DFT results

Crystal	Space group	Method	Bulk modulus K [GPa]
ScMn4Al8	I4/mmm	DFT-r2SCAN	99
Mg8InBi6	R-3	r2SCAN+rVV10	41
Ba2Ga2SiO7	P21	DFT-r2SCAN	95
InV3O8	P1	r2SCAN+U	139